Simulation summary

formula & space group & method & result \\
\hline
Pd$_{5}$Te$_{2}$ & #15 & r²SCAN & plasma energy ħω_p 3.06 eV; square root of the mean-square Fermi velocity 4.25 ×10⁵ m/s; product of electrical resistivity ρ and carrier mean free path λ 23.1 ×10⁻¹⁶ Ω m²; minimum plasma energy ħω_p 2.96 eV; maximum Drude plasma frequency 3.13 eV; product of resistivity and electron mean free path along the most favourable axis 22.1 ×10⁻¹⁶ Ω m² \\
Zn$_{3}$Ag$_{4}$Mg$_{4}$ & #139 & r²SCAN & N_4d(E$_{F}$) of Ag in states/(eV·Ag atom) 0.026; N_3d(E$_{F}$) of Zn in states/(eV·Zn atom) 0.004 \\
Ga$_{3}$Dy & #221 & r²SCAN & absorption cross section per particle volume (C$_{abs}$/V) for a small sphere immersed in water, 400 to 700 nm 9.4 μm²/μm³; absorption cross section per particle volume (C$_{abs}$/V) for a small sphere immersed in water, 700 to 1350 nm 3.8 μm²/μm³ \\
YTaSn & P4/nmm & r²SCAN & DOS(E$_{F}$) 0.39 per eV per atom \\
BaMn$_{3}$P$_{4}$O$_{14}$ & #14 & r²SCAN+U & fully spin-polarised energy range at the top of the valence band 0.25 eV; energy separation between the spin-up and spin-down conduction band minima 0.21 eV \\
mückeite (NiCuBiS$_{3}$) & - & r²SCAN & average net Bader charge per Bi atom 1.19 e; average net Bader charge per Cu atom 0.56 e; average net Bader charge per Ni atom 0.50 e; average net Bader charge per S atom -0.75 e \\
ReTl$_{2}$Br$_{2}$Cl$_{4}$ & #139 & r²SCAN+rVV10 & cell volume per atom 27.1 Å³/atom \\
Sn$_{3}$Pd$_{2}$La & #57 & r²SCAN & shortest Pd–Sn bond length 2.65 Å; shortest La–Pd bond length 3.36 Å \\
AuCu$_{12}$Pd$_{3}$ & #123 & r²SCAN & cell volume per atom 12.5 Å³/atom \\
RuCoLa$_{6}$ & #148 & r²SCAN & reflectivity at 450 nm 56 %; reflectivity at 550 nm 57 %; reflectivity at 633 nm 58 %; reflectivity at 650 nm 58 % \\
BaFe2P4 & I4/mmm & r²SCAN & ΔE$_{f}$ -0.57 eV atom⁻¹ \\
ZrCr$_{2}$SbO$_{8}$ & #65 & r²SCAN+U & L* value 43; CIELAB a* -1; CIE b* -6; chroma in the CIE L*a*b* colour space 6 \\
C14H6S4 & C2/c & r²SCAN+rVV10 & ΔE$_{f}$ 0.12 eV atom⁻¹ \\
BiAu$_{2}$Ba$_{2}$As & #187 & r²SCAN+rVV10 & L* value 74; CIELAB a* -1; CIE b* 6; chroma in the CIE L*a*b* colour space 7 \\
K2U2HfS6 & C2/m & r²SCAN+rVV10 & magnetization 0.23 T; spin polarisation P(E$_{F}$) 100 % \\
AlIr$_{2}$Mg$_{3}$Li$_{2}$ & #115 & r²SCAN & 5d-projected electron count per Ir site in the occupied bands 8.7; iridium 5d band centre (filled states only, Fermi level at zero) -2.38 eV; 3p-projected electron count per Al site in the occupied bands 2.6; aluminum 3p band centre (filled states only, Fermi level at zero) -3.28 eV \\